Calculated properties

RPBE on r2SCAN geometries run on ScAl [Pm-3m, No. 221], vacancy-mediated migration of Ni, Al-site substitutional–vacancy pair, vacancy also on the Al site (remark: the same calculation in r2SCAN missed its lab check; the whole cell distorts, so it may depend on the cell's size) finished: activation energy of diffusion at a fixed vacancy concentration = 1.96 eV
r2SCAN+rVV10 run on B2H6 on clean Al(111), 0.91 intact molecules per nm² (remark: some Bader basins are ill defined) finished: net Bader charge of the adsorbate = -0.06 e
transition-state theory with Eckart tunneling on PW6B95-D3(BJ)//ωB97X-D3(BJ) run on gas-phase protolysis Ir(EtCp)(CO)2 + CH3OH → Ir(CH3O)(CO)2 + EtCpH, EtCpH: 1-ethylcyclopentadiene (remark: the same calculation in ωB97M-V missed its lab check on rates; part of the path wasn't followed, so the barrier may be higher) finished: log10(k_∞/cm³ molecule⁻¹ s⁻¹) at 100 °C = -30.7, log10(k_∞/cm³ molecule⁻¹ s⁻¹) at 200 °C = -26.5, log10(k_∞/cm³ molecule⁻¹ s⁻¹) at 300 °C = -24.3, log10(k_∞/cm³ molecule⁻¹ s⁻¹) at 400 °C = -22.9
B3LYP-D4/C-PCM run on Zr-O hydrolysis step in acidic wet etching of ZrO2 (modeled by the Zr(OH)3-OZr(OH)3 cluster) with aqueous H3O⁺, 2 additional explicit water molecules, 1 M etchant, hydrolysis (remark: this method missed its lab check; the metal has fewer neighbors than in many solids, so may react far more easily than its film; the metal may hold too few waters; ωB97M-V's barriers on metals are below measured ones; forms with a further bridge, which can be much lower, were left out) finished: free energy difference at 25 °C between the two points that fix the ωB97M-V barrier (upper minus lower) = 45.8 kJ mol⁻¹
HSE run on 4H-silicon carbide [P63mc, No. 186], C–C defect pair (C_Si–C_Si), 4H polytype, charge +1, spin 1/2, on the quasi-cubic site of Si and the quasi-cubic site of Si, about C1 symmetry, nucleus: C with 1 C at 1.56 Å and 2 Si at 1.90 to 1.91 Å, with the most spin finished: ¹³C hyperfine tensor eigenvalue with the smallest absolute value = 33.0 MHz, A(¹³C) principal value (second largest in magnitude) = 34.6 MHz, largest-magnitude principal component of the carbon-13 HFC tensor = 221 MHz, core spin-polarisation contribution to the ¹³C Fermi contact term = -72.9 MHz
r²SCAN run on alpha-Al2O3 [R-3c], N on O's site next to a vacancy of O, net spin 1 μB at charge 0 and 0 μB at charge -1 (remark: such barriers missed their lab check, and real ones can be far lower) finished: classical barrier for electron capture at charge state 0 (configuration-coordinate diagram) = 0.56 eV, nonradiative electron capture barrier in the Marcus approximation, charge state 0 before capture = 0.43 eV, classical hole-capture energy barrier from the crossing of the configuration-coordinate curves, initial charge -1 = 1.07 eV, Marcus barrier for hole capture in charge state -1 = 0.88 eV
LAK on r2SCAN geometries run on amorphous InGaZnO4 of low density (5.24 g/cm³), O atom (bonded to 1 In, 1 Ga and 1 Zn; 2.86 Å from the defect) at an O vacancy with one H 4.2 Å away (charge -1; as H on metal; the missing O was bonded to 2 In and 1 Zn; the metals nearest to the vacant site are In at 1.6 Å, In at 1.8 Å, Zn at 2.2 Å, Zn at 2.6 Å and In at 3.4 Å) (remark: such values missed their lab check; a learned potential made the glass; metals trap two of the electrons, and in HSE06 such forms are almost never as stable as charge +1) finished: nuclear quadrupole coupling constant C_Q of ¹⁷O = 4.46 MHz
HSE06 on r2SCAN geometries run on amorphous In-Ga oxide (In:Ga = 1:2), Ga atom (bonded to 4 O; 3.63 Å from the defect) at an O vacancy holding one H (charge +1; as H on metal; the missing O was bonded to 1 In and 2 Ga; nearest metals Ga at 1.9 Å, In at 2.3 Å, Ga at 2.5 Å, Ga at 2.8 Å and Ga at 3.5 Å) (remark: such values missed their lab check; a learned potential made the glass) finished: ⁷¹Ga quadrupolar coupling constant C_Q = -17.6 MHz
harmonic transition-state theory on optB88-vdW//rev-vdW-DF2 run on the reaction HCHO* → HCO* + H* on Rh(111) precovered with 3.0 PF3 per nm², 1.01 nm² cell (remark: the same calculation in rev-vdW-DF2 missed its lab check on clean surfaces' barriers) finished: log10 k_fwd (s⁻¹) at 200 °C = 11.8, log10 k_fwd (s⁻¹) at 300 °C = 12.1, log10 k_fwd (s⁻¹) at 400 °C = 12.3, log₁₀(k_−1/s⁻¹), reverse step, per site with θ = 1 for each reacting adsorbate, T = 300 °C = 7.2
HSE run on an O vacancy with added NH near the interface of amorphous Al2O3 on amorphous SiO2, 1.2 Å into the amorphous Al2O3 from interface 1 (remark: one site in one model; a nearby site is lower; a lower state of another sort isn't counted; includes a wider rearrangement of the stack; a lower structure may be missing; not checked against measurements) finished: binding energy with respect to the gas-phase NH radical (positive when bound) for a Fermi level in the middle of the amorphous Al2O3 band gap = 4.95 eV
rev-vdW-DF2 run on solid Ga(thd)3, hypothetical C2/c molecular crystal with the packing of its Sc counterpart, primitive cell with Z = 4, disorder represented by an ordered model (remark: this method missed its lab check on differences between like compounds; this functional's sublimation energies depend on the pseudopotentials) finished: static energy of sublimation ΔE_sub, phonons and molecular vibrations excluded = 151.3 kJ mol⁻¹, Δ_subH at 298 K (approximated by static Δ_subE − 2RT) = 146.3 kJ mol⁻¹, crystal dissociation energy into unrelaxed monomers = 158.7 kJ mol⁻¹, negative of the monomer deformation energy in the crystal (−E_def) = -7.4 kJ mol⁻¹
r2SCAN+rVV10 run on a-HfO2 with 6.7 surface OH sites per nm², band of the Hf-O stretch of OH bonded to Hf (mixed with the bend of OH bonded to Hf; 2 modes per cell) at the reacting site before the step O-H* + HfCl4 → O-HfCl3* + HCl, cell area 1.2 nm² (remark: not checked against measurements; one small patch, and a learned potential made the glass) finished: IR band intensity per simulation cell (electric field along the surface normal) = 64 km/mol
r²SCAN run on ruthenium dioxide [P42/mnm, No. 136], He trapped at a vacancy of Ru, helium with 6 O in its first coordination shell (remark: run without spin, though r2SCAN would give the crystal moments) finished: q_Bader(He) = -0.02 e, He Bader volume = 6.1 Å³
HSE run on carbon [Fd-3m, No. 227], N–Ge defect pair (N_C–Ge_C), charge 0, spin 1/2, about Cs symmetry, nucleus: C with 4 C at 1.53 to 1.55 Å, 2.35 Å from the atom with the most spin finished: A_iso(¹³C) = 22.5 MHz, b(¹³C) (where A∥ = a + 2b) = 1.95 MHz, Voronoi atomic spin population ρ = 0.019 electrons, l = 0 projected spin population in the atom's PAW sphere = 0.003 electrons, p contribution to the site's PAW-sphere spin magnetisation = 0.008 electrons
ωB97M-V//ωB97X-D3(BJ) run on formation of Sn(SiClF2)Cl from SnCl2 and SiF2 via gas-phase insertion finished: Δ_rH(298 K) = -82.6 kJ mol⁻¹, reaction free energy ΔG at 100 °C and 1 bar = -23.9 kJ mol⁻¹, reaction free energy ΔG at 200 °C and 1 bar = -7.3 kJ mol⁻¹, reaction free energy ΔG at 300 °C and 1 bar = 9.2 kJ mol⁻¹, reaction free energy ΔG at 400 °C and 1 bar = 25.7 kJ mol⁻¹
rev-vdW-DF2 run on α-quartz SiO2(10-10) with 7.6 vicinal silanols per nm², ordered monolayer of the aminosilane C8H21NSi (O-H* + R-SiMe2(NMe2) → O-SiMe2R* + HNMe2, R = butyl), grafting density 2.55 molecules/nm², 2 per simulation cell finished: number of gauche torsions along the tails, N_g = 0 per cell, average number of bonds to the surface = 1 per molecule, average length of the bonds between the molecule's silicon and surface oxygen = 1.71 angstrom
rev-vdW-DF2 run on reaction Ni(tmeda)Cl* + Al(CH3)3Cl* → Ni(tmeda)(CH3)Cl* + Al(CH3)2Cl* on Al-terminated Ni2Al3(10-11), tmeda: tetramethylethylenediamine (remark: this method missed its lab check) finished: transition-state energy relative to the separately adsorbed reactants = 1.12 eV
r2SCAN+rVV10//rev-vdW-DF2 run on SiH4 adsorbed on the Si-terminated NbSi2(10-12) surface precovered with 13.7 Si atoms/nm², surface cell area 1.53 nm² (remark: the same calculation in rev-vdW-DF2 missed its lab check on clean surfaces; the layer has a lower arrangement that the search missed) finished: E_ads (negative if bound) = -0.27 eV
rev-vdW-DF2 run on Cl on NiSi2(111), Si-terminated and precovered with 5.2 Cl adatoms/nm², surface cell area 1.15 nm² finished: shortest adsorbate-to-substrate Cl–Si bond distance = 2.08 angstrom
LAK with a full core hole on r2SCAN geometries run on amorphous gallium-zinc oxide (5:1 Ga:Zn), O atom (neighbours Ga at 1.84 Å (which has 4 O), Ga at 1.86 Å (4 O), Ga at 2.16 Å (5 O), Zn at 2.29 Å (5 O)), defect-free, melt-quenched sample 2, broadened by 1 eV, energy scale aligned to the experimental peak of ZnO (remark: such values missed their lab check; a learned potential made the glass) finished: oxygen K-edge photoabsorption onset (defined by σ reaching 0.25 Mb) = 532.83 eV, spectral centroid E_c of the oxygen K-edge absorption in the range 528 to 548 eV = 538.49 eV, O K-edge XANES peak energy (peak 1 of 2) = 534.8 eV, E_peak (O K-edge XAS, 2nd of 2 peaks) = 541.3 eV
r²SCAN run on amorphous indium gallium zinc oxide with an atomic ratio of In:Ga:Zn = 2:3:1, O atom (bonded to 3 In and 1 Ga; to 2 In and 1 Ga without the defect; 2.97 Å from the defect) at an O vacancy holding two H (charge 0; as two H on metals; the missing O was bonded to 2 In and 1 Ga; nearest metals Ga at 1.8 Å, In at 2.1 Å, In at 2.5 Å, Ga at 3.0 Å and Zn at 3.0 Å) (remark: such values missed their lab check; a learned potential made the glass) finished: nuclear quadrupole coupling constant C_Q of ¹⁷O = -2.08 MHz, electric-field-gradient (EFG) asymmetry η = 0.89
r2SCAN+rVV10 with HSE06 band edges run on arsenic triselenide [C2/m, No. 12], interstitial Mn atom (remark: a lower state may be missing; less sure for a partly filled d or f shell; this method missed its lab check) finished: (+2/-1) level relative to the valence band maximum = 0.81 eV, (+2/-1) level's depth below the conduction band minimum = 0.25 eV
transition-state theory on HSE06-D3(BJ)//r2SCAN+rVV10 run on LaF3(0001), ligand transfer F* + Ga(NMe2)3 → NMe2* + GaF(NMe2)2, which hands NMe2 to a top La atom (originally bonded to 9 F), 1.33 nm² cell (remark: r2SCAN+rVV10 missed its lab check on barriers; a higher saddle may lie on the way; a lower path may exist; the products lie above the transition state) finished: log10 of the surface reaction rate constant in s⁻¹ at 150 °C, from the adsorbed state = -6.5, log10 of the surface reaction rate constant in s⁻¹ at 250 °C, from the adsorbed state = -2.7, log10 of the surface reaction rate constant in s⁻¹ at 350 °C, from the adsorbed state = -0.2
HSE run on rhombohedral perovskite lanthanum aluminate, N replacing O, N↑ − N↓ equivalent to 1 μB at q = +4 and 0 μB at q = +3 (remark: it has rearranged away from the named sites; such energies were too low in their lab check) finished: classical (Franck-Condon) emission energy for radiative electron capture at charge +4 = 3.37 eV, E_abs for hole photoemission to the valence band from q = +4 (vertical) = 2.09 eV
r2SCAN on HSE06 geometries run on gallium nitride, vacancy–Mn defect pair (V_Ga–Mn_Ga), charge -3, spin 2, about Cs symmetry, nucleus: Ga with 4 N at 1.90 to 1.95 Å, 3.23 Å from the atom with the most spin (remark: may be spin-contaminated; the isotropic part lacks core polarization; in a test radical the isotropic part was over 25% off the all-electron value) finished: gallium-69 contact hyperfine constant = 20.6 MHz, axial hyperfine coupling constant b of ⁶⁹Ga (with A∥ = a + 2b) = 1.05 MHz
GGA-PBEsol run on wurtzite GaN with P on 2.08% of the anion sites, stress-free, Ga48PN47 cell (remark: not checked against measurements) finished: longitudinal acoustic velocity along c (open circuit) = 7.91 km/s
r2SCAN+rVV10 run on CoCl2(10-14) with one added CoCl2 unit, reaction Co(NH3)* + NH3(g) → Co(NH3)2* at the added Co atom (originally bonded to 4 Cl), 1.49 nm² cell (remark: not checked against measurements) finished: ΔE of ligand uptake = -0.97 eV
harmonic transition-state theory on r2SCAN+rVV10//rev-vdW-DF2 run on adsorbed COOH → adsorbed CO2 + adsorbed H on η2-CuAl(001) with Al/Cu termination, lattice axes labelled so that b < c < a (remark: the same calculation in rev-vdW-DF2 missed its lab check on barriers) finished: log10 k_fwd (s⁻¹) at 200 °C = 2.9, log10 k_fwd (s⁻¹) at 300 °C = 4.6, log10 k_fwd (s⁻¹) at 400 °C = 5.8, log₁₀(k_−1/s⁻¹), reverse step, per site with θ = 1 for each reacting adsorbate, T = 300 °C = -0.2
r²SCAN run on Cu at the Ir/α-Al2O3 coincidence phase boundary, (111) plane of Ir against the Al-terminated (0001) plane of α-Al2O3, one solute per 0.77 nm² of interface, lattice-matched at 3:1 surface cells with a 30° twist, mismatch strain of -1.1% and -1.1% taken up by Al2O3 (remark: not checked against measurements; an idealized interface, with no sites tried inside the Al2O3; the cell's two interfaces act on each other across the thin layer) finished: free-surface segregation energy of a solute from a substitutional site in bulk Ir to the Ir fracture surface (negative if bound) = -0.36 eV
rev-vdW-DF2//r2SCAN+rVV10 run on Ge(110), with one F on each top Ge atom, etch step (*Ge)GeF3 + Cl2(g) → *GeCl + GeClF3(g) (Cl2 breaking the last Ge-Ge back bond; once the site has reacted with 2 F2), 1.36 nm² cell (remark: not checked against measurements) finished: ΔE (separated reactants → separated products) = -2.65 eV
HISS run on diamond cubic Si [Fd-3m], Se on Si's site next to Zn on Si's site, net spin 1 μB at charge +1 and 0 μB at charge 0 (remark: this method missed its lab check) finished: (+1/0) level relative to the valence band maximum = 0.14 eV, (+1/0) level's depth below the conduction band minimum = 1.27 eV
ωB97M-V//ωB97X-D3(BJ) run on vapor-phase ligand metathesis of ScBr3 with SiH(CH3)3 giving ScHBr2 and SiBr(CH3)3 (remark: not checked against measurements) finished: Δ_rH(298 K) = 102.6 kJ mol⁻¹, reaction free energy ΔG at 100 °C and 1 bar = 96.9 kJ mol⁻¹, reaction free energy ΔG at 200 °C and 1 bar = 94.5 kJ mol⁻¹, reaction free energy ΔG at 300 °C and 1 bar = 92.0 kJ mol⁻¹, reaction free energy ΔG at 400 °C and 1 bar = 89.2 kJ mol⁻¹